DFT results

[r2SCAN meta-GGA] In2Ga2S5Se [C2], neutral S vacancy (site 1 of 3), 30-atom cell: mean outward shift of the defect site's first shell of neighbours = -0.209 Å, largest shift of a host atom = 0.900 Å
[DFT (PBEsol)] F5H2K2MnO [#11], neutral fluorine monovacancy (next to 1 H and 1 Mn), calculated in a cell of 44 atoms (remark: not the ground state): mean outward shift of the defect site's first shell of neighbours = 0.167 Å, largest shift of a host atom = 0.618 Å